Q: What does a collision-limit estimate on PBE0-D3(BJ) give for the gas-phase reaction GaCl2(OiPr) → GaCl2 + OiPr (remark: not checked against measurements)?
A: The log10 of an upper bound on the high-pressure rate constant in s⁻¹ (200 °C) is -18.7, the log10 of an upper bound on the high-pressure rate constant in s⁻¹ (300 °C) is -12.0 and the log10 of an upper bound on the high-pressure rate constant in s⁻¹ (400 °C) is -7.3.

Task: estimate the a collision-limit estimate on ωB97M-V//PBE0-D3(BJ) result for the gas-phase reaction TiH(NMe2)3 → TiH(NMe2)2 + NMe2 (remark: not checked against measurements; unsure, as CCSD(T) disagrees).
Answer: log10 of an upper bound on the high-pressure rate constant in s⁻¹ (200 °C) -16.0, log10 of an upper bound on the high-pressure rate constant in s⁻¹ (300 °C) -9.7 and log10 of an upper bound on the high-pressure rate constant in s⁻¹ (400 °C) -5.3

Task: estimate the a collision-limit estimate on CCSD(T)//PBE0-D3(BJ) result for the gas-phase reaction Ni(MeCp)(allyl) → Ni(MeCp) + allyl (remark: not checked against measurements; a large T1 diagnostic; the program warned about an electronic state).
Answer: log10 of an upper bound on the high-pressure rate constant in s⁻¹ (200 °C) -20.4, log10 of an upper bound on the high-pressure rate constant in s⁻¹ (300 °C) -13.3 and log10 of an upper bound on the high-pressure rate constant in s⁻¹ (400 °C) -8.4

Task: estimate the a collision-limit estimate on r²SCAN-D4//PBE0-D3(BJ) result for the gas-phase reaction W(NtBu)2(OH)2 → W(NtBu)2(OH) + OH (remark: not checked against measurements).
Answer: log10 of an upper bound on the high-pressure rate constant in s⁻¹ (200 °C) -32.5, log10 of an upper bound on the high-pressure rate constant in s⁻¹ (300 °C) -23.6 and log10 of an upper bound on the high-pressure rate constant in s⁻¹ (400 °C) -17.3

Task: estimate the a collision-limit estimate on ωB97M(2)//PBE0-D3(BJ) result for the gas-phase reaction Pt(CO)2 → Pt(CO) + CO (remark: not checked against measurements).
Answer: log10 of an upper bound on the high-pressure rate constant in s⁻¹ (200 °C) -5.3, log10 of an upper bound on the high-pressure rate constant in s⁻¹ (300 °C) -1.4 and log10 of an upper bound on the high-pressure rate constant in s⁻¹ (400 °C) 1.3

Task: estimate the a collision-limit estimate on ωB97M-V//PBE0-D3(BJ) result for the gas-phase reaction GaEtCl2 → GaCl2 + Et (remark: not checked against measurements).
Answer: log10 of an upper bound on the high-pressure rate constant in s⁻¹ (200 °C) -13.2, log10 of an upper bound on the high-pressure rate constant in s⁻¹ (300 °C) -7.5 and log10 of an upper bound on the high-pressure rate constant in s⁻¹ (400 °C) -3.5

Q: What does a collision-limit estimate on r²SCAN-D4//PBE0-D3(BJ) give for the gas-phase reaction AsCl2(OtBu) → AsCl2 + OtBu (remark: not checked against measurements)?
A: The log10 of an upper bound on the high-pressure rate constant in s⁻¹ (200 °C) is -11.8, the log10 of an upper bound on the high-pressure rate constant in s⁻¹ (300 °C) is -6.3 and the log10 of an upper bound on the high-pressure rate constant in s⁻¹ (400 °C) is -2.5.

Q: What does a collision-limit estimate on CCSD(T)//PBE0-D3(BJ) give for the gas-phase reaction GaMe2(OSiH3) → GaMe2 + OSiH3 (remark: not checked against measurements)?
A: The log10 of an upper bound on the high-pressure rate constant in s⁻¹ (200 °C) is -35.8, the log10 of an upper bound on the high-pressure rate constant in s⁻¹ (300 °C) is -26.3 and the log10 of an upper bound on the high-pressure rate constant in s⁻¹ (400 °C) is -19.6.

Task: estimate the a collision-limit estimate on ωB97M-V//PBE0-D3(BJ) result for the gas-phase reaction Ni(PMe3)4 → Ni(PMe3)3 + PMe3 (remark: not checked against measurements).
Answer: log10 of an upper bound on the high-pressure rate constant in s⁻¹ (200 °C) 6.6, log10 of an upper bound on the high-pressure rate constant in s⁻¹ (300 °C) 9.3 and log10 of an upper bound on the high-pressure rate constant in s⁻¹ (400 °C) 11.1

Q: What does a collision-limit estimate on ωB97M-V//PBE0-D3(BJ) give for the gas-phase reaction [La(NH2)3]2 → 2 La(NH2)3 (remark: not checked against measurements)?
A: The log10 of an upper bound on the high-pressure rate constant in s⁻¹ (200 °C) is -6.7, the log10 of an upper bound on the high-pressure rate constant in s⁻¹ (300 °C) is -2.2 and the log10 of an upper bound on the high-pressure rate constant in s⁻¹ (400 °C) is 1.0.

Task: estimate the a collision-limit estimate on PBE0-D3(BJ) result for the gas-phase reaction Zn(NHMe)2 → Zn(NHMe) + NHMe (remark: not checked against measurements).
Answer: log10 of an upper bound on the high-pressure rate constant in s⁻¹ (200 °C) -14.1, log10 of an upper bound on the high-pressure rate constant in s⁻¹ (300 °C) -8.2 and log10 of an upper bound on the high-pressure rate constant in s⁻¹ (400 °C) -4.1

Task: estimate the a collision-limit estimate on ωB97M(2)//PBE0-D3(BJ) result for the gas-phase reaction SiF3(NMe2) → SiF2(NMe2) + F (remark: not checked against measurements).
Answer: log10 of an upper bound on the high-pressure rate constant in s⁻¹ (200 °C) -56.8, log10 of an upper bound on the high-pressure rate constant in s⁻¹ (300 °C) -43.8 and log10 of an upper bound on the high-pressure rate constant in s⁻¹ (400 °C) -34.7

Q: What does a collision-limit estimate on r²SCAN-D4//PBE0-D3(BJ) give for the gas-phase reaction Mg(NH2)2 → Mg(NH2) + NH2 (remark: not checked against measurements)?
A: The log10 of an upper bound on the high-pressure rate constant in s⁻¹ (200 °C) is -18.4, the log10 of an upper bound on the high-pressure rate constant in s⁻¹ (300 °C) is -12.2 and the log10 of an upper bound on the high-pressure rate constant in s⁻¹ (400 °C) is -7.8.

Q: What does a collision-limit estimate on r²SCAN-D4//PBE0-D3(BJ) give for the gas-phase reaction CBr → C + Br (remark: not checked against measurements)?
A: The log10 of an upper bound on the high-pressure rate constant in s⁻¹ (200 °C) is -23.2, the log10 of an upper bound on the high-pressure rate constant in s⁻¹ (300 °C) is -16.5 and the log10 of an upper bound on the high-pressure rate constant in s⁻¹ (400 °C) is -11.8.

Q: What does a collision-limit estimate on PBE0-D3(BJ) give for the gas-phase reaction Zr(OMe)3(OtBu) → Zr(OMe)2(OtBu) + OMe (remark: not checked against measurements)?
A: The log10 of an upper bound on the high-pressure rate constant in s⁻¹ (200 °C) is -29.7, the log10 of an upper bound on the high-pressure rate constant in s⁻¹ (300 °C) is -21.0 and the log10 of an upper bound on the high-pressure rate constant in s⁻¹ (400 °C) is -14.9.

Q: What does a collision-limit estimate on PBE0-D3(BJ) give for the gas-phase reaction SnH3(vinyl) → SnH3 + vinyl (remark: not checked against measurements)?
A: The log10 of an upper bound on the high-pressure rate constant in s⁻¹ (200 °C) is -15.4, the log10 of an upper bound on the high-pressure rate constant in s⁻¹ (300 °C) is -9.6 and the log10 of an upper bound on the high-pressure rate constant in s⁻¹ (400 °C) is -5.4.

Q: What does a collision-limit estimate on ωB97M-V//PBE0-D3(BJ) give for the gas-phase reaction SnH3(OH) → SnH3 + OH (remark: not checked against measurements)?
A: The log10 of an upper bound on the high-pressure rate constant in s⁻¹ (200 °C) is -24.3, the log10 of an upper bound on the high-pressure rate constant in s⁻¹ (300 °C) is -17.1 and the log10 of an upper bound on the high-pressure rate constant in s⁻¹ (400 °C) is -12.1.

Q: What does a collision-limit estimate on ωB97M-V//PBE0-D3(BJ) give for the gas-phase reaction Nb(OMe)5 → Nb(OMe)4 + OMe (remark: not checked against measurements)?
A: The log10 of an upper bound on the high-pressure rate constant in s⁻¹ (200 °C) is -20.9, the log10 of an upper bound on the high-pressure rate constant in s⁻¹ (300 °C) is -14.0 and the log10 of an upper bound on the high-pressure rate constant in s⁻¹ (400 °C) is -9.2.

Q: What does a collision-limit estimate on ωB97M-V//PBE0-D3(BJ) give for the gas-phase reaction Ru(C2H4)(CO)4 → Ru(CO)4 + C2H4 (remark: not checked against measurements)?
A: The log10 of an upper bound on the high-pressure rate constant in s⁻¹ (200 °C) is 5.0, the log10 of an upper bound on the high-pressure rate constant in s⁻¹ (300 °C) is 7.4 and the log10 of an upper bound on the high-pressure rate constant in s⁻¹ (400 °C) is 9.0.

Q: What does a collision-limit estimate on r²SCAN-D4//PBE0-D3(BJ) give for the gas-phase reaction NiCp(allyl) → Ni(allyl) + Cp (remark: not checked against measurements)?
A: The log10 of an upper bound on the high-pressure rate constant in s⁻¹ (200 °C) is -24.4, the log10 of an upper bound on the high-pressure rate constant in s⁻¹ (300 °C) is -16.6 and the log10 of an upper bound on the high-pressure rate constant in s⁻¹ (400 °C) is -11.1.

Q: What does a collision-limit estimate on r²SCAN-D4//PBE0-D3(BJ) give for the gas-phase reaction VCl2 → VCl + Cl (remark: not checked against measurements)?
A: The log10 of an upper bound on the high-pressure rate constant in s⁻¹ (200 °C) is -34.1, the log10 of an upper bound on the high-pressure rate constant in s⁻¹ (300 °C) is -25.2 and the log10 of an upper bound on the high-pressure rate constant in s⁻¹ (400 °C) is -18.9.

Q: What does a collision-limit estimate on r²SCAN-D4//PBE0-D3(BJ) give for the gas-phase reaction MoCl5(OtBu) → MoCl5 + OtBu (remark: not checked against measurements)?
A: The log10 of an upper bound on the high-pressure rate constant in s⁻¹ (200 °C) is -4.6, the log10 of an upper bound on the high-pressure rate constant in s⁻¹ (300 °C) is -0.4 and the log10 of an upper bound on the high-pressure rate constant in s⁻¹ (400 °C) is 2.6.

Q: What does a collision-limit estimate on PBE0-D3(BJ) give for the gas-phase reaction Bi(CF3)3 → Bi(CF3)2 + CF3 (remark: not checked against measurements)?
A: The log10 of an upper bound on the high-pressure rate constant in s⁻¹ (200 °C) is -0.9, the log10 of an upper bound on the high-pressure rate constant in s⁻¹ (300 °C) is 2.7 and the log10 of an upper bound on the high-pressure rate constant in s⁻¹ (400 °C) is 5.2.

Q: What does a collision-limit estimate on ωB97M(2)//PBE0-D3(BJ) give for the gas-phase reaction AsMe2Cl → AsMe2 + Cl (remark: not checked against measurements)?
A: The log10 of an upper bound on the high-pressure rate constant in s⁻¹ (200 °C) is -20.7, the log10 of an upper bound on the high-pressure rate constant in s⁻¹ (300 °C) is -14.2 and the log10 of an upper bound on the high-pressure rate constant in s⁻¹ (400 °C) is -9.6.

Q: What does a collision-limit estimate on ωB97M-V//PBE0-D3(BJ) give for the gas-phase reaction Co(MeCp)(C2H4)2 → Co(C2H4)2 + MeCp (remark: not checked against measurements; unsure, as CCSD(T) disagrees; spin-contaminated)?
A: The log10 of an upper bound on the high-pressure rate constant in s⁻¹ (200 °C) is -8.2, the log10 of an upper bound on the high-pressure rate constant in s⁻¹ (300 °C) is -3.1 and the log10 of an upper bound on the high-pressure rate constant in s⁻¹ (400 °C) is 0.5.

Task: estimate the a collision-limit estimate on ωB97M-V//PBE0-D3(BJ) result for the gas-phase reaction TaF4(NEt2) → TaF4 + NEt2 (remark: not checked against measurements).
Answer: log10 of an upper bound on the high-pressure rate constant in s⁻¹ (200 °C) -19.0, log10 of an upper bound on the high-pressure rate constant in s⁻¹ (300 °C) -12.2 and log10 of an upper bound on the high-pressure rate constant in s⁻¹ (400 °C) -7.5

Q: What does a collision-limit estimate on ωB97M(2)//PBE0-D3(BJ) give for the gas-phase reaction AlMeCl2(NH2Me) → AlMeCl2 + MeNH2 (remark: not checked against measurements)?
A: The log10 of an upper bound on the high-pressure rate constant in s⁻¹ (200 °C) is 1.7, the log10 of an upper bound on the high-pressure rate constant in s⁻¹ (300 °C) is 4.6 and the log10 of an upper bound on the high-pressure rate constant in s⁻¹ (400 °C) is 6.5.

Task: estimate the a collision-limit estimate on ωB97M(2)//PBE0-D3(BJ) result for the gas-phase reaction SiMe3(OH) → SiMe3 + OH (remark: not checked against measurements).
Answer: log10 of an upper bound on the high-pressure rate constant in s⁻¹ (200 °C) -42.7, log10 of an upper bound on the high-pressure rate constant in s⁻¹ (300 °C) -32.2 and log10 of an upper bound on the high-pressure rate constant in s⁻¹ (400 °C) -24.8

Task: estimate the a collision-limit estimate on ωB97M(2)//PBE0-D3(BJ) result for the gas-phase reaction NiMe2(cod) → NiMe(cod) + Me (cod: 1,5-cyclooctadiene) (remark: not checked against measurements; far from the other functionals).
Answer: log10 of an upper bound on the high-pressure rate constant in s⁻¹ (200 °C) -9.5, log10 of an upper bound on the high-pressure rate constant in s⁻¹ (300 °C) -4.5 and log10 of an upper bound on the high-pressure rate constant in s⁻¹ (400 °C) -1.0

Q: What does a collision-limit estimate on PBE0-D3(BJ) give for the gas-phase reaction TiCp(OH)3 → TiCp(OH)2 + OH (remark: not checked against measurements)?
A: The log10 of an upper bound on the high-pressure rate constant in s⁻¹ (200 °C) is -23.4, the log10 of an upper bound on the high-pressure rate constant in s⁻¹ (300 °C) is -16.2 and the log10 of an upper bound on the high-pressure rate constant in s⁻¹ (400 °C) is -11.2.

Task: estimate the a collision-limit estimate on ωB97M(2)//PBE0-D3(BJ) result for the gas-phase reaction COF2 → CF2 + O (remark: not checked against measurements).
Answer: log10 of an upper bound on the high-pressure rate constant in s⁻¹ (200 °C) -55.2, log10 of an upper bound on the high-pressure rate constant in s⁻¹ (300 °C) -42.5 and log10 of an upper bound on the high-pressure rate constant in s⁻¹ (400 °C) -33.6

Task: estimate the a collision-limit estimate on r²SCAN-D4//PBE0-D3(BJ) result for the gas-phase reaction SCl2 → SCl + Cl (remark: not checked against measurements).
Answer: log10 of an upper bound on the high-pressure rate constant in s⁻¹ (200 °C) -11.9, log10 of an upper bound on the high-pressure rate constant in s⁻¹ (300 °C) -7.0 and log10 of an upper bound on the high-pressure rate constant in s⁻¹ (400 °C) -3.6